Computed values

Within the study of a defect (r2SCAN, against HSE06's band edges), Li on Be's site in BeZnSi2As4 [I-4] is found to have a defect formation energy for a midgap Fermi level, minimized over the allowed atomic chemical potentials of 0.22 eV and a formation energy of the defect on its preferred site (Fermi level at midgap, most favourable chemical potentials) of 0.22 eV.
A Co_{i} center in y-yttrium pyrosilicate was studied in the study of a defect (r2SCAN, against HSE06's band edges), where its defect formation energy for a midgap Fermi level, minimized over the allowed atomic chemical potentials equals 2.24 eV and its ΔE_f of the interstitial (E_F at mid-gap, μ of the pure element) equals 2.24 eV.
Within the study of a defect (r2SCAN, against HSE06's band edges), Ga on P's site in Be2Sn2AsP3 [C2] is found to have a defect formation energy for a midgap Fermi level, minimized over the allowed atomic chemical potentials of 2.23 eV and a formation energy of the defect on its preferred site (Fermi level at midgap, most favourable chemical potentials) of 2.21 eV.
Within the study of a defect (r2SCAN+rVV10, against HSE06's band edges), a Se_{i} center in Cu2 Se2 Sn1 Te2 Zn1 [No. 5] is found to have a defect formation energy for a midgap Fermi level, minimized over the allowed atomic chemical potentials of 1.82 eV and a ΔE_f of the interstitial (E_F at mid-gap, μ of the pure element) of 1.45 eV.
Within the study of a defect (r2SCAN+rVV10, against HSE06's band edges), a P_{Cl} center in Cl5 Cs2 I1 Sn2 [No. 38] is found to have a defect formation energy for a midgap Fermi level, minimized over the allowed atomic chemical potentials of 1.34 eV.
A H_{i} center in As1 In1 S4 [No. 82] was studied in the study of a defect (r2SCAN, against HSE06's band edges), where its defect formation energy for a midgap Fermi level, minimized over the allowed atomic chemical potentials equals 0.98 eV.
P on Si's site in orthorhombic SiSe2 [Ibam] was studied in the study of a defect (r2SCAN+rVV10, against HSE06's band edges), where its defect formation energy for a midgap Fermi level, minimized over the allowed atomic chemical potentials equals 0.90 eV.
Interstitial N in tetradymite-type Bi2Te2Se [R-3m] was studied in the study of a defect (r2SCAN+rVV10, against HSE06's band edges), where its defect formation energy for a midgap Fermi level, minimized over the allowed atomic chemical potentials equals 3.67 eV and its ΔE_f of the interstitial (E_F at mid-gap, μ of the pure element) equals 2.64 eV.
A Na_{Hg} center in Be1 Hg2 Te3 [No. 36] was studied in the study of a defect (r2SCAN+rVV10, against HSE06's band edges), where its defect formation energy for a midgap Fermi level, minimized over the allowed atomic chemical potentials equals 0.32 eV.
Within the study of a defect (r2SCAN+rVV10, against HSE06's band edges), a P_{Te} center in ordered ZnTe0.75Se0.25 [No. 215] is found to have a defect formation energy for a midgap Fermi level, minimized over the allowed atomic chemical potentials of 0.04 eV.
A S_{i} center in P4 Si1 Sn1 Zn2 [No. 82] was studied in the study of a defect (r2SCAN, against HSE06's band edges), where its defect formation energy for a midgap Fermi level, minimized over the allowed atomic chemical potentials equals 2.85 eV and its ΔE_f of the interstitial (E_F at mid-gap, μ of the pure element) equals 1.85 eV.
A Br_{i} center in Ba1 Bi2 O6 [No. 162] was studied in the study of a defect (r2SCAN, against HSE06's band edges), where its defect formation energy for a midgap Fermi level, minimized over the allowed atomic chemical potentials equals 1.20 eV and its ΔE_f of the interstitial (E_F at mid-gap, μ of the pure element) equals 0.12 eV.
Interstitial H in In3AlAs4 [P-43m] was studied in the study of a defect (r2SCAN+rVV10, against HSE06's band edges), where its defect formation energy for a midgap Fermi level, minimized over the allowed atomic chemical potentials equals 1.69 eV.
Interstitial F in BaSn3O4 [P-62c] was studied in the study of a defect (r2SCAN, against HSE06's band edges, with one trapped carrier's self-interaction removed), where its defect formation energy for a midgap Fermi level, minimized over the allowed atomic chemical potentials equals 1.66 eV and its ΔE_f of the interstitial (E_F at mid-gap, μ of the pure element) equals -2.67 eV.
Within the study of a defect (r2SCAN+rVV10, against HSE06's band edges), a N_{Se} center in Cd2 Hg1 Se3 [No. 9] is found to have a defect formation energy for a midgap Fermi level, minimized over the allowed atomic chemical potentials of 3.94 eV and a formation energy of the defect on its preferred site (Fermi level at midgap, most favourable chemical potentials) of 3.92 eV.
An Al_{i} center in Bi1 Ga2 P1 [No. 122] was studied in the study of a defect (r2SCAN+rVV10, against HSE06's band edges), where its defect formation energy for a midgap Fermi level, minimized over the allowed atomic chemical potentials equals 2.85 eV and its ΔE_f of the interstitial (E_F at mid-gap, μ of the pure element) equals 2.42 eV.
Within the study of a defect (r2SCAN+rVV10, against HSE06's band edges), a Bi_{Te} center in ordered Sn0.125Ge0.875Te [No. 160] is found to have a defect formation energy for a midgap Fermi level, minimized over the allowed atomic chemical potentials of 0.96 eV.
Within the study of a defect (r2SCAN+rVV10, against HSE06's band edges), a H_{i} center in Ag2 Hg1 Se2 Si1 Te2 [No. 5] is found to have a defect formation energy for a midgap Fermi level, minimized over the allowed atomic chemical potentials of 1.34 eV.
A Bi_{Si} center in 6H-silicon carbide was studied in the study of a defect (r2SCAN, against HSE06's band edges), where its defect formation energy for a midgap Fermi level, minimized over the allowed atomic chemical potentials equals 4.92 eV.
Within the study of a defect (r2SCAN+rVV10, against HSE06's band edges, with one trapped carrier's self-interaction removed), Ag on Zn's site in MgZnSe2 [Pmn21] is found to have a defect formation energy for a midgap Fermi level, minimized over the allowed atomic chemical potentials of 0.36 eV and a formation energy of the defect on its preferred site (Fermi level at midgap, most favourable chemical potentials) of 0.36 eV.
A Hg_{i} center in ordered Hg0.75Cd0.25Se [No. 31] was studied in the study of a defect (r2SCAN, against HSE06's band edges), where its defect formation energy for a midgap Fermi level, minimized over the allowed atomic chemical potentials equals -0.29 eV and its ΔE_f of the interstitial (E_F at mid-gap, μ of the pure element) equals -0.29 eV.
Within the study of a defect (r2SCAN+rVV10, against HSE06's band edges), a Mg_{Al} center in Ag1 Al1 Mg2 Te4 [No. 121] is found to have a defect formation energy for a midgap Fermi level, minimized over the allowed atomic chemical potentials of 0.13 eV.
Within the study of a defect (r2SCAN+rVV10, against HSE06's band edges), a H_{i} center in ordered InTe0.5S2.5 [No. 1] is found to have a defect formation energy for a midgap Fermi level, minimized over the allowed atomic chemical potentials of 0.44 eV.
A Rh_{Si} center in As4 Mg1 Si2 Zn1 [No. 82] was studied in the study of a defect (r2SCAN, against HSE06's band edges), where its defect formation energy for a midgap Fermi level, minimized over the allowed atomic chemical potentials equals 2.63 eV and its formation energy of the defect on its preferred site (Fermi level at midgap, most favourable chemical potentials) equals 2.63 eV.